We ran DFT (PBEsol) on rhombohedral Al₅Mo (space group #167) (crystal structure from r2SCAN) and found that its Sharvin conductance per unit area through the (0001) plane is 0.378 ×10¹⁵ S/m², its Sharvin conductance per unit area through the (101̄0) plane is 0.346 ×10¹⁵ S/m², its Sharvin conductance per unit area through the (112̄0) plane is 0.342 ×10¹⁵ S/m² and its Sharvin conductance per unit area through the (101̄1) plane is 0.348 ×10¹⁵ S/m².